Computed values

Compound & Space group & System & Functional & Average screening contribution to the Ge 3d5/2 shift [eV] \\
\hline
InGe$_4$SeI$_2$ & P$\bar{3}$m1 & element: Ge & DFT (r2SCAN) & 0.19 \\